Relaxed structures from a DFT study of interstitial Cl in Ga7AlAs8 (F-43m)

They can include metastable forms and reference structures, such as a clean host or a free molecule. Learned potentials proposed many of the starting structures, and made any amorphous part.

A periodic cell (Al8As64ClGa56, charge +1), relaxed in r2SCAN:
129
Lattice="-11.3396 0 11.3396 0 11.3396 11.3396 -11.3396 11.3396 0" pbc="T T T"
Ga -5.674 5.669 0.005
As -1.423 1.413 1.416
As -4.256 4.25 1.417
As -7.095 7.088 1.416
As -9.92 9.942 1.432
Ga -8.5 5.681 2.846
Ga -2.832 5.662 2.83
Ga -11.32 8.546 2.87
As -4.258 1.413 4.246
As -1.414 4.235 4.241
As -4.256 7.077 4.237
As -7.074 9.926 4.248
As -9.895 12.762 4.232
As -7.096 4.253 4.256
As -9.914 7.099 4.268
As -12.755 9.95 4.283
Ga -2.836 2.826 5.655
Ga -11.32 5.698 5.707
Al -5.673 5.673 5.662
Ga -0.016 5.66 5.666
Ga -8.484 8.507 5.676
Ga -2.852 8.496 5.662
Ga -14.164 8.553 5.718
Ga -5.665 11.339 5.672
Al -11.293 11.352 5.655
As -7.257 1.359 6.94
As -4.263 4.227 7.072
As -9.923 4.261 7.108
As -12.758 7.106 7.114
As -7.075 7.081 7.093
As -1.453 7.057 7.083
As -15.646 9.94 7.108
As -9.908 9.924 7.085
As -4.253 9.919 7.089
As -12.703 12.785 7.064
As -7.08 12.756 7.086
As -9.925 15.591 7.08
Ga -5.849 2.79 8.255
Ga -13.982 11.245 8.413
Ga -8.472 5.654 8.518
Ga -2.876 5.661 8.523
Ga -11.289 8.485 8.511
Ga -5.67 8.506 8.507
Ga -0.035 8.485 8.495
Ga -8.484 11.33 8.501
Ga -2.839 11.339 8.508
Ga -11.299 14.169 8.526
Ga -8.513 16.997 8.51
As -15.99 12.203 9.336
As -9.931 1.409 9.919
As -7.047 4.208 9.901
As -12.759 4.253 9.926
As -15.598 7.084 9.922
As -9.892 7.066 9.929
As -4.25 7.095 9.936
As -18.577 9.797 9.884
As -7.077 9.921 9.931
As -1.422 9.917 9.923
As -9.891 12.758 9.927
As -4.253 12.756 9.921
As -7.085 15.591 9.926
As -12.689 15.657 9.92
As -9.947 18.415 9.904
As -12.704 9.89 9.95
Cl -15.719 13.775 10.959
Al -11.33 5.66 11.331
Ga -14.176 8.487 11.34
Ga -8.494 8.501 11.34
Al -17.157 11.143 11.276
Al -5.668 11.347 11.339
Ga -0.007 11.337 11.341
Ga -11.3 11.354 11.333
Ga -19.829 14.153 11.325
Ga -2.838 14.173 11.337
Ga -16.979 17.004 11.35
Ga -8.496 14.187 11.356
Al -11.309 17.062 11.363
Ga -8.588 19.786 11.364
Ga -14.169 19.853 11.357
Ga -13.761 14.614 11.794
As -9.912 4.237 12.736
As -12.753 7.07 12.746
As -15.598 9.93 12.717
As -18.378 12.741 12.72
As -7.085 7.069 12.755
As -9.926 9.911 12.758
As -4.258 9.927 12.756
As -12.686 12.738 12.828
As -7.087 12.756 12.76
As -9.922 15.607 12.765
As -12.728 18.473 12.793
As -15.535 15.824 12.997
Ga -17.006 8.508 14.165
Ga -11.355 8.496 14.169
Ga -5.672 8.505 14.162
Ga -14.208 11.345 14.179
Ga -8.514 11.344 14.165
Ga -19.811 11.356 14.161
Ga -22.668 14.166 14.159
Ga -16.983 14.187 14.186
Ga -11.299 14.194 14.22
Ga -5.678 14.178 14.174
Ga -19.85 16.992 14.168
Ga -14.175 22.675 14.175
Ga -14.094 17.19 14.359
As -9.938 7.069 15.579
As -12.782 9.914 15.575
As -7.112 9.902 15.57
As -9.947 12.739 15.582
As -15.585 12.767 15.603
As -18.423 15.59 15.592
As -12.728 15.613 15.64
As -15.611 18.519 15.683
Ga -8.591 14.204 16.945
Ga -8.528 8.49 16.998
Al -11.376 11.337 16.993
Ga -5.704 11.335 16.963
Ga -19.837 14.173 17.007
Ga -14.17 14.187 17.028
Al -17.016 17.01 17.015
As -9.98 9.891 18.391
As -12.761 12.754 18.43
As -15.6 15.599 18.426
As -18.456 18.407 18.415
Ga -8.583 11.303 19.816
Ga -17.005 14.174 19.846
Ga -11.349 14.173 19.848
Ga -14.178 17.005 19.849
Ga -17.05 19.802 19.848

A periodic cell (Al8As64ClGa56, charge +1), relaxed in r2SCAN with forces of up to 0.12 eV/Å left:
129
Lattice="-11.3396 0 11.3396 0 11.3396 11.3396 -11.3396 11.3396 0" pbc="T T T"
As -1.428 1.457 1.441
As -4.263 4.273 1.425
As -7.113 7.125 1.408
Cl -8.859 9.812 2.398
As -4.261 1.421 4.237
As -7.095 4.27 4.243
As -9.919 7.136 4.217
As -12.752 9.921 4.221
As -1.423 4.251 4.253
As -4.255 7.096 4.253
As -9.925 12.832 4.313
As -6.84 9.994 4.5
Ga -2.84 2.822 5.664
Ga -11.316 5.711 5.659
Al -5.674 5.677 5.661
Ga -14.173 8.512 5.667
Ga -8.48 8.553 5.682
Al -11.32 11.314 5.659
As -7.102 1.42 7.077
As -4.269 4.241 7.067
As -9.912 4.278 7.074
As -12.748 7.103 7.083
As -7.083 7.096 7.08
As -1.428 7.06 7.064
As -15.604 9.923 7.076
As -9.914 9.937 7.093
As -12.764 12.721 7.057
As -7.056 12.785 7.137
As -9.938 15.561 7.074
As -4.16 9.905 7.178
Ga -5.672 2.822 8.496
Ga -11.331 2.881 8.498
Ga -2.846 5.645 8.488
Ga -14.168 5.69 8.507
Ga -8.499 5.684 8.503
Ga -17.014 8.511 8.507
Ga -11.334 8.514 8.506
Ga -5.672 8.507 8.511
Ga -14.181 11.325 8.499
Ga -8.489 11.343 8.519
Ga -11.353 14.133 8.485
As -9.983 18.255 9.765
As -9.893 1.461 9.907
As -12.75 4.278 9.93
As -7.083 4.251 9.913
As -15.592 7.103 9.927
As -9.914 7.099 9.918
As -4.269 7.061 9.906
As -18.461 9.918 9.929
As -12.754 9.926 9.924
As -7.074 9.926 9.93
As -1.408 9.89 9.929
As -15.623 12.72 9.915
As -9.92 12.755 9.921
As -4.226 12.762 9.945
As -12.787 15.539 9.892
As -7.074 15.599 9.945
Ga -14.179 2.877 11.347
Al -11.34 5.702 11.335
Ga -5.68 5.665 11.345
Ga -14.172 8.514 11.344
Ga -8.499 8.51 11.34
Ga -2.876 8.482 11.328
Ga -11.337 11.341 11.341
Al -5.664 11.347 11.341
Ga -14.194 14.133 11.325
Ga -8.504 14.17 11.341
Al -11.37 16.932 11.305
Ga -8.509 2.881 11.361
Ga -17.014 5.702 11.356
Al -17.023 11.314 11.361
As -10.455 20.823 12.22
As -4.256 9.919 12.75
As -15.596 15.569 12.739
As -9.93 15.586 12.747
As -12.898 18.266 12.695
As -9.922 4.291 12.756
As -12.759 7.097 12.761
As -7.084 7.09 12.761
As -15.587 9.936 12.765
As -9.92 9.922 12.755
As -18.359 12.84 12.76
As -12.757 12.755 12.758
As -7.087 12.752 12.755
Ga -11.575 19.653 14.138
Ga -11.318 2.879 14.166
Ga -14.174 5.682 14.177
Ga -16.998 8.548 14.196
Ga -11.338 8.511 14.175
Ga -14.161 11.344 14.188
Ga -8.503 11.337 14.174
Ga -2.85 11.336 14.167
Ga -16.957 14.221 14.202
Ga -11.335 14.171 14.173
Ga -5.684 14.184 14.168
Ga -14.237 16.931 14.2
Ga -19.828 17.017 14.188
Ga -8.518 17.016 14.154
Ga -17.005 19.843 14.178
Ga -19.384 11.762 14.635
As -9.916 7.092 15.59
As -12.748 9.925 15.601
As -7.085 9.921 15.593
As -15.535 12.794 15.621
As -9.92 12.754 15.59
As -18.405 15.607 15.611
As -12.726 15.606 15.601
As -15.585 18.426 15.592
Ga -14.166 8.507 17.005
Al -11.336 11.348 17.01
Ga -5.676 11.347 17.002
Ga -14.129 14.207 17.039
Ga -8.509 14.186 16.994
Ga -22.668 17.003 16.995
Al -16.992 17.028 17.023
Ga -19.839 19.842 17.011
Ga -19.814 14.212 17.054
Ga -16.818 11.426 17.194
As -9.928 9.919 18.418
As -15.579 15.608 18.437
As -18.424 18.424 18.429
As -12.729 12.763 18.45
Ga -11.349 8.482 19.799
Ga -8.511 11.334 19.827
Ga -19.814 16.922 19.771
Ga -14.127 11.357 19.888
Ga -16.977 14.202 19.881
Ga -19.882 19.635 22.43
Ga -11.419 11.493 22.594

A periodic cell (Al4As32ClGa28, charge +1), relaxed in r2SCAN with forces of up to 0.18 eV/Å left:
65
Lattice="0 11.3396 0 -11.3396 0 0 0 0 11.3396" pbc="T T T"
Al -11.326 5.671 0.016
Ga -8.486 8.493 0.015
Ga -2.879 8.508 0.019
Al -5.722 11.305 0.01
Ga -0.001 11.309 0.005
As -4.653 3.699 0.884
As -7.259 1.278 1.387
As -9.919 4.261 1.418
As -7.051 7.054 1.403
As -1.367 7.153 1.408
As -9.928 9.899 1.411
As -4.264 9.939 1.428
As -1.374 1.397 1.453
Cl -4.391 5.329 2.469
Ga -2.84 0.001 2.845
Ga -5.851 2.616 2.798
Ga -11.308 2.855 2.839
Ga -8.491 5.667 2.83
Ga -11.302 8.539 2.845
Ga -5.65 8.514 2.85
Ga -8.601 11.286 2.88
Ga -2.43 6.149 3.305
As -4.278 1.413 4.234
As -7.067 4.231 4.225
As -7.111 9.913 4.248
As -9.943 1.429 4.285
As -1.382 4.246 4.313
As -9.913 7.085 4.252
As -1.391 9.961 4.263
As -4.229 7.334 4.51
Ga -5.696 0 5.66
Al -0.013 0.029 5.701
Ga -8.498 2.849 5.654
Ga -2.891 2.853 5.674
Ga -11.319 5.686 5.696
Al -5.663 5.678 5.671
Ga -8.516 8.512 5.679
Ga -2.758 8.701 5.854
As -7.111 1.407 7.068
As -1.465 1.436 7.091
As -9.935 4.256 7.059
As -4.272 4.267 7.1
As -7.106 7.085 7.077
As -1.393 7.116 7.124
As -9.937 9.93 7.092
As -4.292 10.011 7.176
Ga -8.602 5.717 8.448
Ga -5.719 2.838 8.468
Ga -0.002 2.837 8.466
Ga -2.839 5.687 8.494
Ga -5.689 8.489 8.507
Ga 0 8.54 8.543
Ga -8.519 11.336 8.502
Ga -2.866 0.059 8.563
As -7.261 4.214 9.787
As -9.973 1.395 9.9
As -1.375 4.289 9.885
As -9.941 7.113 9.946
As -4.269 7.062 9.926
As -7.104 9.907 9.909
As -1.461 9.931 9.945
As -4.328 1.46 9.971
Ga -5.841 5.614 11.118
Ga -8.573 2.804 11.32
Ga -2.65 2.77 11.264

A periodic cell (Al8As64ClGa56, charge +1), relaxed in r2SCAN:
129
Lattice="-11.3396 0 11.3396 0 11.3396 11.3396 -11.3396 11.3396 0" pbc="T T T"
As -1.42 1.414 1.417
As -4.253 4.252 1.415
As -7.085 7.087 1.42
As -9.947 9.912 1.4
Ga -5.668 2.838 2.834
Ga -0.003 2.833 2.834
Ga -8.493 5.676 2.847
Ga -2.838 5.669 2.835
Ga -5.67 8.504 2.838
Ga -14.166 11.346 2.848
Ga -11.301 8.552 2.859
Ga -8.593 11.278 2.867
As -4.251 1.42 4.254
As -1.421 4.249 4.251
As -7.08 4.255 4.258
As -9.911 7.099 4.265
As -4.253 7.087 4.252
As -7.092 9.923 4.252
As -12.714 9.98 4.284
As -9.915 12.784 4.268
Ga -2.836 2.838 5.675
Ga -11.299 5.692 5.717
Al -5.674 5.68 5.668
Ga -8.499 8.523 5.686
Al -11.317 11.392 5.703
Ga -14.082 8.701 5.854
As -7.113 1.399 7.066
As -9.948 4.235 7.079
As -4.264 4.253 7.079
As -12.726 7.114 7.133
As -7.096 7.086 7.086
As -1.414 7.07 7.077
As -9.918 9.942 7.098
As -4.256 9.908 7.077
As -12.76 12.783 7.116
As -7.073 12.761 7.085
As -9.896 15.6 7.069
As -15.612 10.014 7.179
Ga -8.589 5.701 8.442
Ga -5.701 2.829 8.459
Ga -14.166 5.68 8.517
Ga -2.834 5.655 8.488
Ga -11.315 8.536 8.541
Ga -5.673 8.501 8.504
Ga -0.012 8.497 8.498
Ga -8.482 11.339 8.51
Ga -2.852 11.332 8.498
Ga -11.294 14.184 8.493
Ga -14.167 11.389 8.558
As -7.254 4.196 9.775
As -9.973 1.383 9.889
As -12.755 4.254 9.924
As -15.592 7.092 9.923
As -9.918 7.101 9.942
As -4.257 7.053 9.914
As -18.449 9.901 9.909
As -12.756 9.944 9.949
As -7.069 9.921 9.932
As -1.452 9.892 9.917
As -15.639 12.782 9.947
As -9.9 12.759 9.926
As -4.248 12.758 9.921
As -12.702 15.622 9.908
As -7.077 15.594 9.919
As -9.926 18.426 9.913
Ga -5.851 5.624 11.099
Ga -14.174 2.837 11.338
Ga -8.586 2.808 11.312
Ga -17.006 5.672 11.34
Al -11.346 5.677 11.338
Ga -14.178 8.508 11.347
Al -17.045 11.303 11.333
Ga -11.293 11.325 11.348
Al -5.665 11.35 11.339
Ga -0.038 11.32 11.328
Ga -13.994 14.092 11.261
Ga -8.484 14.176 11.34
Ga -8.512 19.831 11.34
Ga -8.472 8.495 11.353
Ga -2.877 8.502 11.359
Al -11.304 17.014 11.361
As -16.001 15.048 12.21
As -9.937 4.252 12.749
As -7.047 7.049 12.738
As -18.596 12.612 12.702
As -12.763 7.085 12.756
As -15.605 9.925 12.751
As -9.897 9.904 12.766
As -4.254 9.938 12.767
As -12.707 12.729 12.787
As -7.08 12.755 12.76
As -9.898 15.6 12.757
As -12.694 18.494 12.755
Cl -15.712 16.638 13.791
Ga -17.187 13.93 14.128
Ga -11.33 8.488 14.169
Ga -14.171 11.313 14.171
Ga -8.496 11.34 14.176
Ga -11.297 14.192 14.168
Ga -19.826 16.984 14.155
Ga -16.975 19.846 14.187
Ga -13.756 17.461 14.634
As -9.903 7.067 15.576
As -12.746 9.908 15.585
As -7.084 9.911 15.59
As -15.59 12.749 15.562
As -9.923 12.751 15.593
As -18.37 15.578 15.555
As -12.684 15.579 15.662
As -15.524 18.676 15.836
Ga -11.33 5.662 16.995
Ga -14.169 8.497 17.003
Ga -8.509 8.496 17.003
Ga -17.007 11.339 17.008
Al -11.353 11.339 17
Ga -5.673 11.344 16.999
Ga -19.807 14.194 16.997
Ga -14.211 14.191 17.012
Ga -8.512 14.182 16.998
Al -16.969 17.032 17.005
As -9.943 9.91 18.408
As -12.789 12.748 18.401
As -15.591 15.611 18.432
As -18.424 18.418 18.411
Ga -8.526 11.318 19.828
Ga -17 14.177 19.844
Ga -11.379 14.164 19.826
Ga -19.835 17.012 19.843
Ga -17.019 19.834 19.845

A periodic cell (Al4As32ClGa28, charge +1), relaxed in HSE06 with forces of up to 0.23 eV/Å left:
65
Lattice="0 11.3396 0 -11.3396 0 0 0 0 11.3396" pbc="T T T"
Ga -2.815 8.515 0.018
Al -11.281 5.654 0.06
As -7.145 1.258 1.258
As -7.055 7.156 1.344
As -1.456 1.407 1.389
As -4.279 4.259 1.399
As -1.42 7.059 1.421
As -9.961 9.899 1.375
As -4.238 9.928 1.418
As -9.871 4.188 1.459
Ga -5.741 2.694 2.578
Ga -8.575 5.911 2.745
Ga -2.879 0.042 2.845
Ga -0.053 2.797 2.819
Ga -2.844 5.653 2.841
Ga -5.677 8.546 2.828
Ga -0.051 8.529 2.82
Ga -8.554 11.296 2.795
As -7.691 3.874 3.668
As -10.09 1.255 4.202
As -4.318 1.489 4.221
As -1.416 4.252 4.243
As -4.218 7.144 4.227
As -1.468 9.933 4.228
As -7.095 9.951 4.23
As -9.969 7.154 4.275
Cl -6.062 4.127 5.282
Ga -5.684 0.031 5.644
Ga -8.755 2.67 5.612
Ga -2.844 2.874 5.67
Ga -0.023 5.681 5.663
Ga -8.494 8.55 5.652
Ga -2.828 8.545 5.663
Al -0.081 11.257 5.699
Al -5.274 6.01 6.057
As -7.114 1.465 7.029
As -9.943 4.253 7.048
As -1.441 1.419 7.062
As -7.109 7.134 7.116
As -1.402 7.125 7.088
As -9.915 9.924 7.089
As -4.264 9.953 7.067
As -4.027 4.301 7.307
Ga -8.499 0.034 8.461
Ga -2.842 0.012 8.495
Ga -0.01 2.827 8.476
Ga -5.663 2.861 8.486
Ga -8.498 5.64 8.489
Ga -11.316 8.511 8.512
Ga -5.668 8.542 8.5
Ga -2.66 5.747 8.675
As -9.945 1.407 9.884
As -4.274 1.412 9.901
As -7.083 4.251 9.913
As -9.921 7.05 9.912
As -4.24 7.131 9.934
As -7.104 9.93 9.866
As -1.427 9.921 9.904
As -1.325 4.228 10.006
Ga -0.022 0.002 11.314
Ga -8.509 2.8 11.277
Ga -2.861 2.831 11.32
Ga -5.659 5.677 11.304
Ga -8.523 8.526 11.276
Al -5.645 11.256 11.266

A periodic cell (Al4As32ClGa28, net moment 1 μB), relaxed in HSE06:
65
Lattice="0 11.3396 0 -11.3396 0 0 0 0 11.3396" pbc="T T T"
Ga -0.013 0.009 0.01
Ga -8.498 2.831 0.015
Ga -5.661 5.658 0.01
Al -0.008 5.66 0.017
Ga -8.492 8.518 0.027
Ga -2.838 8.511 0.018
Al -5.682 11.331 0
As -7.081 1.418 1.419
As -1.434 1.415 1.411
As -9.932 4.237 1.411
As -4.254 4.237 1.411
As -7.074 7.085 1.412
As -1.432 7.075 1.41
As -9.927 9.935 1.413
As -4.257 9.93 1.415
Ga -8.5 0.012 2.824
Ga -5.676 2.845 2.845
Ga -0.008 2.824 2.818
Ga -8.493 5.656 2.798
Ga -2.846 5.662 2.819
Ga -5.658 8.51 2.824
Ga -0.016 8.517 2.799
Ga -2.825 11.331 2.843
As -9.94 7.072 4.147
As -9.937 1.408 4.22
As -4.261 1.407 4.242
As -1.466 4.204 4.213
As -4.264 7.072 4.221
As -7.067 9.942 4.224
As -7.1 4.253 4.263
As -1.416 9.912 4.265
Ga -0.053 5.618 5.642
Ga -5.661 0.008 5.673
Al -0.013 0.043 5.666
Ga -8.504 2.782 5.656
Ga -2.853 2.818 5.673
Al -5.627 5.654 5.665
Ga -8.465 8.544 5.686
Ga -2.887 8.506 5.655
As -7.065 1.421 7.085
As -1.445 1.413 7.086
As -9.927 4.129 7.076
As -4.257 4.226 7.089
Cl -9.912 7.095 7.055
As -6.941 7.088 7.096
As -1.54 7.084 7.076
As -4.247 9.946 7.085
As -9.921 10.067 7.098
Ga -2.845 0.018 8.514
Ga -8.486 0.061 8.528
Ga -5.654 2.825 8.515
Ga -0.004 2.795 8.508
Ga -8.456 5.644 8.504
Ga -2.875 5.667 8.509
Ga -5.608 8.523 8.527
Ga -0.027 8.554 8.506
As -4.263 1.408 9.937
As -7.064 4.221 9.948
As -1.412 4.258 9.9
As -7.091 9.916 9.915
As -1.451 9.947 9.948
As -9.93 1.418 9.953
As -9.924 7.087 10.006
As -4.251 7.082 9.954
Ga -2.827 2.843 11.321

A periodic cell (Al4As32ClGa28, charge -1), relaxed in HSE06:
65
Lattice="0 11.3396 0 -11.3396 0 0 0 0 11.3396" pbc="T T T"
Ga -0.018 0.017 0
As -4.263 4.261 1.308
As -7.126 1.385 1.36
As -1.436 1.437 1.417
As -9.936 4.254 1.372
As -7.084 7.087 1.425
As -1.397 7.118 1.374
As -9.927 9.925 1.391
As -4.255 9.944 1.371
Ga -8.529 0.005 2.816
Ga -11.31 2.84 2.823
Ga -5.731 2.823 2.791
Ga -8.578 5.687 2.809
Ga -2.834 5.73 2.816
Ga -0.003 8.522 2.814
Ga -5.685 8.584 2.811
Ga -2.842 11.316 2.822
As -4.255 1.343 4.237
As -9.945 1.392 4.243
As -7.251 4.258 4.225
As -1.327 4.259 4.241
As -9.938 7.125 4.244
As -4.261 7.266 4.24
As -7.124 9.946 4.241
As -1.392 9.944 4.234
Cl -4.319 4.332 4.297
Al -5.632 5.637 5.609
Ga -8.568 2.832 5.656
Ga -2.813 2.827 5.71
Ga -11.315 5.681 5.664
Ga -8.495 8.502 5.662
Ga -2.831 8.584 5.663
Al -11.331 11.326 5.667
Ga -5.678 11.328 5.657
As -7.069 7.072 7.049
As -7.085 1.445 7.063
As -1.383 1.385 7.105
As -9.93 4.262 7.099
As -1.443 7.089 7.064
As -9.915 9.917 7.078
As -4.261 9.947 7.101
As -4.249 4.258 7.23
Ga -8.495 0.013 8.475
Ga -2.836 0.004 8.51
Ga -11.334 2.836 8.5
Ga -5.679 2.831 8.546
Ga -8.502 5.691 8.482
Ga -5.68 8.502 8.474
Ga -0.009 8.495 8.479
Ga -2.829 5.686 8.555
As -9.928 1.408 9.905
As -4.263 1.393 9.924
As -7.12 4.261 9.911
As -1.393 4.254 9.917
As -9.928 7.091 9.908
As -4.262 7.123 9.917
As -7.097 9.915 9.895
As -1.409 9.926 9.908
Ga -8.523 2.835 11.312
Ga -2.844 2.841 11.291
Ga -5.685 5.681 11.293
Al 0 5.675 11.319
Ga -8.498 8.495 11.33
Ga -2.835 8.524 11.321
Al -5.687 11.325 11.309

A periodic cell (Al4As32ClGa28, charge +1), relaxed in DD-RSH-CAM with forces of up to 0.18 eV/Å left:
65
Lattice="0 11.3396 0 -11.3396 0 0 0 0 11.3396" pbc="T T T"
Ga -2.814 8.514 0.017
Al -11.279 5.652 0.064
As -7.142 1.254 1.255
As -7.051 7.157 1.341
As -1.457 1.408 1.388
As -4.28 4.26 1.402
As -1.417 7.056 1.419
As -9.961 9.897 1.375
As -4.236 9.931 1.416
As -9.868 4.193 1.461
Ga -5.744 2.694 2.579
Ga -8.572 5.916 2.747
Ga -2.882 0.048 2.848
Ga -0.052 2.798 2.818
Ga -2.843 5.651 2.841
Ga -5.679 8.548 2.828
Ga -0.051 8.529 2.821
Ga -8.555 11.297 2.795
As -7.688 3.872 3.671
As -10.095 1.25 4.205
As -4.321 1.495 4.223
As -1.414 4.252 4.243
As -4.225 7.138 4.225
As -1.47 9.935 4.228
As -7.094 9.954 4.23
As -9.97 7.156 4.279
Cl -6.061 4.127 5.283
Ga -5.683 0.033 5.645
Ga -8.754 2.67 5.611
Ga -2.845 2.874 5.668
Ga -0.022 5.68 5.664
Ga -2.832 8.543 5.662
Ga -8.493 8.552 5.651
Al -0.084 11.253 5.701
Al -5.274 6.006 6.057
As -7.113 1.468 7.027
As -9.939 4.254 7.047
As -1.44 1.417 7.058
As -7.11 7.128 7.11
As -1.403 7.126 7.086
As -9.916 9.927 7.088
As -4.265 9.953 7.066
As -4.026 4.302 7.308
Ga -8.498 0.038 8.46
Ga -2.842 0.011 8.495
Ga -0.009 2.828 8.473
Ga -5.665 2.861 8.485
Ga -8.498 5.638 8.49
Ga -11.316 8.51 8.513
Ga -5.669 8.539 8.496
Ga -2.656 5.75 8.68
As -9.946 1.409 9.883
As -4.278 1.41 9.903
As -7.083 4.25 9.915
As -9.924 7.045 9.915
As -4.242 7.132 9.932
As -7.102 9.931 9.865
As -1.426 9.92 9.904
As -1.32 4.227 10.011
Ga -0.021 0.002 11.314
Ga -8.51 2.801 11.278
Ga -2.864 2.832 11.322
Ga -5.658 5.677 11.303
Ga -8.523 8.526 11.275
Al -5.644 11.253 11.265

A periodic cell (Al4As32ClGa28, net moment 1 μB), relaxed in DD-RSH-CAM:
65
Lattice="0 11.3396 0 -11.3396 0 0 0 0 11.3396" pbc="T T T"
Ga -0.013 0.008 0.01
Ga -8.498 2.831 0.014
Ga -5.662 5.658 0.009
Al -0.01 5.658 0.02
Ga -8.493 8.517 0.027
Ga -2.838 8.511 0.017
Al -5.684 11.33 0.001
As -7.079 1.416 1.417
As -1.434 1.415 1.411
As -9.934 4.238 1.409
As -4.255 4.237 1.411
As -7.073 7.085 1.411
As -1.43 7.074 1.408
As -9.926 9.936 1.412
As -4.258 9.932 1.413
Ga -8.5 0.011 2.825
Ga -5.675 2.846 2.846
Ga -0.01 2.825 2.818
Ga -8.492 5.657 2.798
Ga -2.845 5.661 2.819
Ga -5.659 8.51 2.825
Ga -0.015 8.518 2.799
Ga -2.825 11.332 2.844
As -9.939 7.072 4.146
As -9.941 1.406 4.223
As -4.261 1.407 4.241
As -1.462 4.208 4.217
As -4.266 7.068 4.223
As -7.071 9.939 4.226
As -7.098 4.257 4.266
As -1.413 9.914 4.267
Ga -0.048 5.623 5.645
Ga -5.663 0.007 5.671
Al -0.015 0.043 5.665
Ga -8.503 2.782 5.656
Ga -2.853 2.818 5.671
Al -5.627 5.652 5.665
Ga -8.469 8.54 5.686
Ga -2.887 8.506 5.655
As -7.064 1.421 7.085
As -1.443 1.413 7.084
As -9.927 4.131 7.076
As -4.258 4.227 7.086
Cl -9.91 7.097 7.059
As -6.939 7.085 7.091
As -1.538 7.085 7.076
As -4.247 9.946 7.085
As -9.924 10.069 7.093
Ga -2.844 0.017 8.514
Ga -8.486 0.06 8.528
Ga -5.655 2.826 8.515
Ga -0.003 2.795 8.509
Ga -8.46 5.646 8.502
Ga -2.875 5.668 8.509
Ga -5.609 8.523 8.526
Ga -0.025 8.551 8.505
As -4.266 1.405 9.94
As -7.067 4.224 9.945
As -1.409 4.261 9.902
As -7.089 9.918 9.916
As -1.448 9.944 9.946
As -9.93 1.418 9.953
As -9.929 7.082 10.01
As -4.252 7.082 9.954
Ga -2.827 2.843 11.321

A periodic cell (Al4As32ClGa28, charge -1), relaxed in DD-RSH-CAM:
65
Lattice="0 11.3396 0 -11.3396 0 0 0 0 11.3396" pbc="T T T"
Ga -0.018 0.018 0
As -4.262 4.261 1.308
As -7.12 1.385 1.36
As -1.437 1.437 1.417
As -9.937 4.257 1.369
As -7.084 7.086 1.425
As -1.397 7.112 1.375
As -9.928 9.924 1.39
As -4.257 9.946 1.368
Ga -8.529 0.005 2.815
Ga -11.31 2.84 2.822
Ga -5.727 2.826 2.793
Ga -8.579 5.689 2.809
Ga -2.837 5.725 2.819
Ga -0.003 8.521 2.814
Ga -5.687 8.585 2.809
Ga -2.842 11.317 2.822
As -4.255 1.344 4.237
As -9.947 1.389 4.246
As -7.249 4.259 4.226
As -1.327 4.259 4.241
As -9.939 7.126 4.245
As -4.263 7.265 4.242
As -7.125 9.947 4.241
As -1.389 9.946 4.235
Cl -4.318 4.331 4.296
Al -5.63 5.634 5.607
Ga -8.569 2.832 5.658
Ga -2.815 2.829 5.707
Ga -11.315 5.682 5.665
Ga -8.494 8.501 5.662
Ga -2.83 8.585 5.665
Al -11.332 11.324 5.668
Ga -5.679 11.328 5.657
As -7.064 7.067 7.043
As -7.085 1.446 7.062
As -1.382 1.385 7.099
As -9.93 4.263 7.1
As -1.444 7.088 7.064
As -9.916 9.919 7.076
As -4.261 9.948 7.102
As -4.25 4.26 7.228
Ga -8.494 0.014 8.475
Ga -2.835 0.004 8.509
Ga -11.334 2.835 8.499
Ga -5.681 2.831 8.547
Ga -8.501 5.693 8.481
Ga -5.681 8.501 8.473
Ga -0.01 8.495 8.478
Ga -2.829 5.688 8.557
As -9.928 1.407 9.905
As -4.266 1.39 9.927
As -7.122 4.262 9.911
As -1.39 4.257 9.918
As -9.931 7.088 9.912
As -4.263 7.125 9.918
As -7.095 9.917 9.895
As -1.408 9.926 9.908
Ga -8.522 2.834 11.312
Ga -2.843 2.84 11.291
Ga -5.685 5.682 11.293
Al -0.001 5.674 11.32
Ga -8.497 8.494 11.331
Ga -2.834 8.523 11.322
Al -5.688 11.324 11.31
